Computed values

crystal & system & functional & remark & activation barrier for ferroelectric switching [meV per formula unit] & ΔE(reversed − initial), same dopant site occupancy [meV per formula unit] & P$_{s}$ = ΔP/2 along the c axis [μC cm⁻²] \\
\hline
ZrO$_{2}$ (polar orthorhombic, Pca2_1) with Sc on 6.25% of cation sites and O-site vacancies of which 1.56% of O sites are compensating and 1.56% uncompensated & zero stress, single Zr$_{30}$Sc$_{2}$O$_{62}$ SQS cell, homogeneous polarization switching with polar and spacer layers interchanged & DFT (LDA) & not checked against measurements & 30.2 & 8.8 & 55.6 \\